Crystal; Case; Method; Remark; Result
gas-phase dissociative electron attachment e⁻ + Ge(Me-amd)2 → Ge(Me-amd)⁻ (rearranged) + Me-amd; Me-amd: N,N'-dimethylacetamidinato; B2GP-PLYP-D3(BJ)//ωB97X-D3(BJ); not checked against measurements; thermochemical reaction threshold ΔE(0 K) 3.26 eV
argutite (germania); Cd substitutional on Ge (CdGe), charge -1, spin 1/2, about D2h symmetry, nucleus: Cd with 6 O at 2.07 to 2.11 Å, part of the defect and with the most spin; DD-PBE0 on HSE06 geometries; -; Voronoi spin population of the atom 0.194 electrons
interstitial F near the interface of amorphous HfO2 on amorphous InGaZn4O7; 1.9 Å into the amorphous HfO2 from interface 1, bonded to 3 Hf at charge +1, bonded to 4 Hf at charge -1, Fermi level at the VBM of amorphous InGaZn4O7, against F2 molecules; r2SCAN meta-GGA; "one site in one model; includes a wider rearrangement of the stack; the defect moves or rebonds away from this site; not checked against measurements"; E_form(q = +1) -2.22 eV
protolytic elimination of HCl from MoOCl₄ + CH₃CH₂OH to form MoO(CH₃CH₂O)Cl₃ in the gas phase; -; CCSD(T)//ωB97X-D3(BJ); the same calculation in ωB97M-V missed its lab check on transition metals' reaction enthalpies; ΔrH(298 K) -45.8 kJ mol⁻¹
amorphous phase of In-Ga-Zn-O with 1:3:6 cation stoichiometry; "Zn atom (bonded to 3 O; 2.38 Å from the defect) at interstitial H (charge -1; as a hydroxyl; nearest metals Zn at 2.4 Å, Ga at 2.4 Å, Zn at 2.5 Å, Zn at 2.6 Å and Ga at 2.6 Å)"; r2SCAN meta-GGA; "such values missed their lab check; a learned potential made the glass; metals trap two of the electrons, and in HSE06 such forms are almost never as stable as charge +1; includes a lasting rearrangement of the glass"; "⁶⁷Zn NMR quadrupolar coupling parameter C_Q 16.3 MHz; ηQ 0.62"
NH₂/NH-terminated β-Si₃N₄(0001) (6.0 NH₂ nm⁻², 6.0 NH nm⁻²); "band of the wag of NH2 bonded to Si (mixed with the bend of NH bonded to two Si; one mode per cell) at the reacting site after the step Ru(dmbd)(CO)3 → Ru(dmbd)(CO)2* + CO (dmbd = 2,3-dimethylbutadiene), 1.5 nm² supercell"; r²SCAN+rVV10; "not checked against measurements; the product may have lower forms; less sure, as it couples to atoms that were held"; IR band intensity per simulation cell (electric field along the surface normal) 6.1 km/mol
HfCp(NMe2)3 adsorbed on bare β-Mo2N(001); molecularly adsorbed at 0.69 per nm²; rev-vdW-DF2; "partly dissociated, with a bond stretched by over 18%; the surface is metastable, as it has a lower form"; shortest Hf_ads–N_surf bond distance 2.33 Å
S-decorated V_O near the interface of HfO₂/SiO₂/Si(001); a-SiO₂, 0.1 Å from interface 1 = upper Si(001) surface in contact with SiO₂; TASK; "one site in one model; one charge is only metastable; the defect moves or rebonds away from this site; includes a wider rearrangement of the stack; the same calculation in HSE06 missed its lab check"; "thermodynamic transition level ε(+2/+1) relative to the Si valence band maximum -0.03 eV; thermodynamic transition level ε(+2/0) relative to the Si valence band maximum -1.30 eV; thermodynamic transition level ε(+1/0) relative to the Si valence band maximum -2.56 eV"
clean (0001) surface of Co; reaction AlMe2(OiPr) → AlMe(OiPr)* + Me* (dissociative adsorption), surface cell area 0.84 nm²; r²SCAN+rVV10; not checked against measurements; "reactant adsorption energy (negative if bound) -1.87 eV; reaction energy with the separated reactants as the zero of energy, to the product -2.23 eV; reaction energy relative to the separated reactants, product at the best site found -2.31 eV"
TMS-functionalized α-cristobalite SiO₂(101) with 2.4 O-TMS and 2.4 OH per nm²; "O atom (in a molecule with no bond to the surface; bonded to H and C; donating an H bond to O) of intact adsorbed tBuCOOH, adsorbed at an areal density of 0.61/nm²"; PBEsol ΔSCF on r²SCAN+rVV10 geometries; "not checked against measurements; one of several forms of this termination; at best metastable, as a reacted form is lower"; core-level O 1s binding-energy shift (relative to O bonded to H and C in gaseous tBuCOOH) -1.42 eV
amorphous In-Ga oxide (In:Ga = 1:2); "In atom (bonded to 5 O; 3.69 Å from the defect) at an O vacancy holding two H (charge +2; as one H on metal and a hydroxyl; the missing O was bonded to 3 Ga; nearest metals Ga at 2.0 Å, Ga at 2.1 Å, Ga at 2.3 Å, Ga at 2.8 Å and Ga at 3.1 Å)"; HSE06 on r²SCAN geometries; "such values missed their lab check, which had only other elements; a learned potential made the glass"; C_Q(¹¹⁵In) 120 MHz
reaction CuO(Cp)* → CuO* + (Cp)* on Cu(111); -; harmonic transition-state theory on RPBE//rev-vdW-DF2; -; "log10 of the forward rate constant in s⁻¹ at 200 °C 4.3; log10 of the forward rate constant in s⁻¹ at 300 °C 5.8; log10 of the forward rate constant in s⁻¹ at 400 °C 6.8; base-10 logarithm of the per-site reverse rate constant in s⁻¹ at 300 °C and unit coverages 10.0"
aqueous conversion of [Ba(C4H4O6)(OH)(H2O)5]⁻ (distorted dodecahedral, singlet, ligand bound by 2 carboxyl O, protonated at alcohol O ×2) to [Ba(C4H4O6)(OH)(H2O)4]⁻ (capped trigonal prismatic, singlet, ligand bound by 2 carboxyl O, protonated at alcohol O ×2); "balanced by liquid water; ligand, in any protonation state: L-tartrate"; r²SCAN-D4/SMD//B3LYP-D4 with no outer waters; not checked against measurements; standard Gibbs energy change at 25 °C 4.6 kJ mol⁻¹
O₃ on freestanding 1L-MoSe₂; molecularly adsorbed at 0.66 per nm²; r²SCAN+rVV10; the gap nearly closes, so it's sensitive to the cell and method; "energy cost of deforming the surface to its adsorbed geometry 0.00 eV; adsorbate contribution to the deformation energy 0.02 eV; interaction energy (E_int) of the distorted fragments, adsorbate and surface -0.35 eV; adsorption energy contribution from nonlocal vdW correlation -0.14 eV; zero-point vibrational energy difference upon adsorption 0.02 eV; ω_max of the adsorbate (harmonic) 1142 cm^-1"
cyclo[CH₂CH₂CH₂CHCH]* + * → cyclo[CH₂CH₂CHCHCH]* + H* on RuAl(110) (Al/Ru-terminated); -; rev-vdW-DF2; not checked against measurements; energy change of the surface reaction, each species adsorbed on its own -0.29 eV
bilayer of GaSe-type GaInSe2 (Se-In-Ga-Se from the bottom) on ZrSe2 midway between AbC AbbA and AbC BccB stacking; registry given bottom first, anions in caps, strained to a shared lattice constant a; HSE06-D3(BJ) on r²SCAN+rVV10 geometries; not checked against measurements; electrostatic potential jump from the vacuum below to the vacuum above 308.1 mV